{"compound": "orthorhombic indium(III) molybdate(1 0 0) surface", "system": "O termination above O and MoO", "method": "r2SCAN", "theoretical surface gap [eV]": 4.05}
{"compound": "Ba₃Al₂Se₆(1 1 1̄) surface", "space_group": "No. 15", "system": "Se termination above Ba", "method": "r2SCAN+rVV10", "theoretical surface gap [eV]": 2.98}
{"compound": "CuAuF₅(0 1 0) surface", "space_group": "No. 2", "system": "half a plane of Au termination above F", "method": "r2SCAN", "theoretical surface gap [eV]": 0.54}
{"compound": "CsDyCdTe₃(0 1 1) surface", "space_group": "No. 63", "system": "Cd termination above Te", "method": "r2SCAN+rVV10", "remark": "4f levels left out", "theoretical surface gap [eV]": 1.82}
{"compound": "KNiGa₂(PO₄)₃·2H₂O(2 0 1̄) surface", "space_group": "No. 15", "system": "O termination above O, O and O", "method": "r2SCAN+U", "theoretical surface gap [eV]": 3.43}
{"compound": "Hg5O4Cl2", "space_group": "Ibam", "system": "(130) surface, ending in Cl (out of Hg2Cl) over Cl, HgO2, 2 O, Hg, 2 Hg (out of Hg2Cl) and 2 Hg", "method": "r2SCAN", "theoretical surface gap [eV]": 0.47}
{"compound": "Y₂ScN₃(101̄2) surface", "space_group": "No. 164", "system": "Y₂ScN₃ termination above Y₂ScN₃", "method": "r2SCAN", "theoretical surface gap [eV]": 0.46}
{"compound": "Fe(BF₄)F(1 0 0) surface", "space_group": "No. 15", "system": "F termination above F and FeBF", "method": "r2SCAN+U", "theoretical surface gap [eV]": 3.57}
{"compound": "tetragonal strontium titanium trioxide(1 0 1) surface", "space_group": "No. 140", "system": "half a plane of SrO₃ termination above Ti, SrO₃ and Ti", "method": "r2SCAN", "theoretical surface gap [eV]": 2.31}
{"compound": "calcium molybdenum oxide(0 1 0) surface", "space_group": "No. 12", "system": "2 O (out of 6 O) termination above Ca, half a plane of Mo, 4 O (out of 6 O) and Ca₂Mo₂O₄", "method": "r2SCAN", "theoretical surface gap [eV]": 4.31}
{"compound": "Ca₃CrN₃(0 1 0) surface", "space_group": "No. 63", "system": "Ca termination above Ca₂N₃", "method": "r2SCAN", "remark": "The ionisation energy lies outside the usual range, so it may be wrong", "theoretical surface gap [eV]": 0.45}
{"compound": "ordered Mg₀.₇₅Zn₀.₂₅O(1 0 2) surface", "space_group": "No. 47", "system": "Mg₃ZnO₄ termination above Mg₃ZnO₄", "method": "r2SCAN", "theoretical surface gap [eV]": 3.21}
{"compound": "delafossite copper aluminum dioxide(011̄2) surface", "space_group": "No. 166", "system": "O termination above CuAl", "method": "r2SCAN", "theoretical surface gap [eV]": 1.98}
{"compound": "CaIn2As2", "space_group": "R-3m", "system": "(10-11) surface, ending in In over As", "method": "r2SCAN+rVV10", "theoretical surface gap [eV]": 0.00}
{"compound": "Ba₂MgC₆O₆N₆(0001) surface", "space_group": "No. 148", "system": "Ba termination above C₃O₃N₃", "method": "r2SCAN", "theoretical surface gap [eV]": 4.61}
{"compound": "Ag₂FeSnSe₄(0 1 0) surface", "space_group": "No. 31", "system": "2 Se termination above 2 Ag", "method": "r2SCAN+rVV10", "theoretical surface gap [eV]": 0.25}
{"compound": "MgB2S4O16", "space_group": "C2/c", "system": "(20-1) surface, ending in 2 O over O", "method": "r2SCAN", "theoretical surface gap [eV]": 6.21}
{"compound": "Ba₂SiP₂(0 1 0) surface", "space_group": "No. 14", "system": "Ba termination above Ba and 2 P", "method": "r2SCAN+rVV10", "theoretical surface gap [eV]": 0.53}
{"compound": "C₁₄H₁₂Br₂N₂Pb(2 0 1̄) surface", "space_group": "No. 15", "system": "Br (out of HBr) termination above H, H, H (out of HBr), PbC₁₄N₂H₆, HBr, H, H, H, H, HBr and PbC₁₄N₂H₆", "method": "r2SCAN+rVV10", "theoretical surface gap [eV]": 2.44}
{"compound": "AsPO₅(0 1 0) surface", "space_group": "No. 19", "system": "O termination above O and As", "method": "r2SCAN", "theoretical surface gap [eV]": 2.64}
{"compound": "Mg₆SeS₅(1 3 1) surface", "space_group": "No. 12", "system": "Mg₆SeS₅ termination above Mg₆SeS₅", "method": "r2SCAN", "theoretical surface gap [eV]": 3.09}
{"compound": "Mg₂NiTa₂O₈(1 1 0) surface", "space_group": "No. 15", "system": "O termination above O", "method": "r2SCAN+U", "theoretical surface gap [eV]": 3.17}
{"compound": "TaVO₄(0 0 1) surface", "space_group": "No. 14", "system": "2 O termination above TaV", "method": "r2SCAN+U", "theoretical surface gap [eV]": 1.10}
{"compound": "CdZnTe2", "space_group": "P3m1", "system": "(11-20) surface, ending in CdZnTe2 over CdZnTe2", "method": "r2SCAN+rVV10", "theoretical surface gap [eV]": 1.25}